Simulation summary

W2Si3C5 (I-4m2, No. 119), -3% biaxial strain in the (001) plane; PET-OMAD-S (machine-learned potential); cell volume per atom 10.9 Å³/atom
Hg2STe (Pmmn, No. 59); SCAN; density of states within about 0.2 eV of the Fermi energy 0.414 states/eV per atom
Ge2SnN4 (P21/m); GGA-PBEsol; crystal density 5.535 g/cc; average nearest-neighbor distance ⟨d_NN⟩ 1.865 Å; cell parameter a 8.263 Å; lattice constant b 3.188 Å; cell length c 8.334 Å; angle β between the conventional lattice vectors a and c 119.0 °
Ta2Nb2MoRuN6 (P-6); TPSS; calculated band-gap energy 0.00 eV
TiAl (P2/m), +3% shear strain between [001] and [010]; rev-vdW-DF2; density of states within about 0.2 eV of the Fermi energy 0.702 states/eV per atom
half-Heusler BiCoZr, -0.5% uniaxial strain along [001]; GGA-PBEsol; strain energy 0.364 meV atom⁻¹; uniaxial tensile stress (negative in compression) -1.176 GPa
Al4SbAs3 (P-43m, No. 215), +1.5% biaxial strain in the (001) plane; GW (G₀W₀@PBE); calculated band-gap energy 1.16 eV
3R delafossite YCuO2; PET-MAD-S 1.6 (machine-learned potential); cell volume per atom 15.3 Å³/atom